antipolar orthorhombic (Pbca) HfO2 with Ti on 6.25% of the cation sites, clamped to the polar phase's (111) plane at -2% biaxial strain, in its own lowest orientation, one quasi-random Hf30Ti2O64 cell by DFT-PBEsol (remark: not checked against measurements) => relative energy (polar Pca2_1 film = 0) -23.5 meV per formula unit
excess nitrogen atom in a-Ru72B28, mean of per-cell values, equilibrium occupation probability of 0.5 for the minimum-energy site, ideal gaseous N2 by PBEsol on rescaled r2SCAN geometries (remark: not checked against measurements; a most stable site has a host atom moved to another place, and a lower one may have been missed; a learned potential made the glass) => log₁₀(P_gas/1 bar) at T = 25 °C 9.2, log₁₀(P_gas/1 bar) at T = 100 °C 9.2, log₁₀(P_gas/1 bar) at T = 400 °C 9.2
cleavage of the Si–H bond in the SiGe cluster model SiH(GeH3)(OH)–H by HF in aqueous solution, associative attack at 1 molar etchant, with 3 more water molecules included explicitly by LC-ωPBE-D3(BJ)/SMD//B3LYP-D4 (remark: this method missed its lab check; the change with temperature is unreliable) => common logarithm of the transition-state theory (TST) rate per bond per second in 1 molar etchant at 80 °C 1.1
α-AlF3(01-12) at its sixfold site, reaction Al* + 3 F* + 2 SiCl4(g) → Al vacancy + AlFCl2(g) + 2 SiFCl3(g) at a top Al atom (originally bonded to 6 F), 1.92 nm² cell by ωB97M-V//r2SCAN+rVV10 (remark: r2SCAN+rVV10 missed its lab check on which materials etch) => overall energy of reaction per atom etched 4.91 eV
Ga-Zn-O in the amorphous phase (Ga:Zn at. ratio 1:1), Ga atom (with a share of the trapped electrons; neighbours O at 1.88 and 1.92 Å; H at 1.69 Å; nearest metal Ga at 2.47 Å; 1.09 Å from the defect) at an O vacancy holding one H (charge -1; as H on metal; the missing O was bonded to 2 Ga and 2 Zn; nearest metals Ga at 1.1 Å, Ga at 1.7 Å, Zn at 2.3 Å, Zn at 2.4 Å and Zn at 3.5 Å) by r2SCAN ΔSCF (remark: not checked against measurements; a learned potential made the glass; metals trap two of the electrons; without the cell's charged background, about 0.2 eV higher per unit of positive charge) => gallium 2p core-level binding energy minus its mean value in the film without defects -0.25 eV
Ga-Zn-O in the amorphous phase (Ga:Zn at. ratio 1:5), Zn atom (bonded to 3 O and 1 H; to 4 O without the defect; 1.67 Å from the defect) at interstitial H (charge -1; as H on metal; nearest metals Zn at 1.6 Å, Zn at 1.7 Å, Ga at 3.3 Å, Zn at 3.4 Å and Zn at 3.5 Å) by DFT-r2SCAN (remark: not checked against measurements; a learned potential made the glass; usually not the lowest form at this charge; includes a lasting rearrangement of the glass; without the cell's charged background, about 0.2 eV higher per unit of positive charge; with the core hole its sign may differ) => initial-state contribution to the Zn 1s binding energy shift from the average over Zn atoms in the defect-free film 0.81 eV, initial-state contribution to the Zn 1s binding energy shift, referenced to the same atom with no defect present 0.51 eV
reaction CH3C* + O* → CH2C* + OH* on the Ir(100) surface by RPBE//rev-vdW-DF2 => ETS − EIS, with the reactants adsorbed separately as the initial state 0.98 eV
AP-stacked CdI2-type ZnBr2-on-HfSe2 bilayer in the AbC BaC registry, bottom-up stacking notation, uppercase anions, strained into a commensurate 1×1 cell by rev-vdW-DF2 with spin-orbit coupling (remark: not checked against measurements) => zone-center VBM energy with the top-side vacuum level set to zero -5.431 eV, layer-projected weight of the valence band maximum (VBM) on layer 1 from the bottom 100 %, layer-projected weight of the valence band maximum (VBM) on layer 2 from the bottom 0.00 %, energy of the conduction band bottom at M with the top-side vacuum level set to zero -5.117 eV, fraction of the CBM probability density in layer 1 from the bottom 99 %, fraction of the CBM probability density in layer 2 from the bottom 1 %
cleavage of the Si-N bond of Si(NH2)3-N(SiH3)2, a silicon nitride model cluster, by H₂O with acetic acid assistance in water, associative attack at 1 molar etchant, with 3 more water molecules included explicitly by ωB97M-V/C-PCM//B3LYP-D4 (remark: this method missed its lab check) => ΔGRC relative to isolated reactants (T = 25 °C) 18.3 kJ mol⁻¹, Gibbs free energy at 25 °C of adduct intermediate Int1 referenced to the infinitely separated reactants 24.7 kJ mol⁻¹, ΔG(IM2) relative to isolated reactants (adduct, T = 25 °C) 8.6 kJ mol⁻¹, Gibbs free energy change at 25 °C from the isolated reactants to the third transition state (transfer of hydrogen) 26.0 kJ mol⁻¹, free energy of adduct intermediate IM3 with respect to the isolated reactants at 25 °C 21.9 kJ mol⁻¹, ΔG‡ of TS4 (Si–N bond scission) measured from the separated reactants at 25 °C 18.3 kJ mol⁻¹
free-standing (010) slab of polar orthorhombic (Pca21) HfO2 with 2 cation layers, polar axis along c, 2 H2O adsorbed on each surface per 26 Å² cell by HSE06 on r2SCAN+rVV10 geometries (remark: not checked against measurements; the bare film is only metastable; sensitive to the arrangement of H) => IE shift vs. bare film (from bulk Ev, avg. of both faces) -0.47 eV
wurtzite AlN (P63mc), Ga on Al's site next to a vacancy of Al, net spin 3 μB at charge 0 and 2 μB at charge -1 by DFT-HSE06 (remark: the carrier changes its orbital on the way; such barriers missed their lab check, and real ones can be far lower) => classical hole trapping barrier from configuration-coordinate potential energy curves, defect charge -1 before capture 0.93 eV, Marcus barrier for valence-band hole capture by the -1 charge state 0.71 eV
initially bare α-quartz SiO2(0001), closed by siloxane bridges, after replacing 3.5 O per nm² by 2 Cl each, 1.44 nm² cell by HSE06//r2SCAN+rVV10 (remark: a rebuilt layer, which a real surface needn't reach) => LUMO energy of the top half of the slab with respect to the vacuum level -1.36 eV